crystal  space group  system  method  remark  result
(110)-oriented Rb3As2 surface  C2/c, No. 15  12.6 Å thick layer  PBEsol  -  density of states within about 0.2 eV of the Fermi level 0.921 states/eV per atom
RbCsTeCl4Br2  I-4m2, No. 119  -  PBEsol  -  energy of mixing from Cs2TeCl4Br2 and Rb2TeCl4Br2 in the I4/mmm structure 1.014 meV/atom
(100)-oriented Ni2TiHf surface  P2_1/m, No. 11  9.5 Å thick layer  HSE06  -  density of states within about 0.2 eV of the Fermi level 0.423 states/eV per atom
AlGa2InP3N  Cm, No. 8  -  HSE06  -  calculated band gap 0.75 eV
AuSb  Fm-3m  neutral Sb-on-Au antisite, 32-atom cell  HSE06  doubtful  density of states within about 0.4 eV of the Fermi level 0.436 states/eV per atom
K3BP2  C2/c, No. 15  neutral argon interstitial (Ar_i), 24-atom supercell, referenced to the pure elements  HSE06  -  formation energy 1.15 eV
Mg2CdHgZn4Te8  Amm2  -  MACE-MPA-0 (machine-learned potential)  -  transverse speed of sound in a polycrystal 1.725 km/s; elastic Debye temperature 179.9 K
arsenopyrite-type IrN2  -  -  N12  -  volume 9.0 Å³ per atom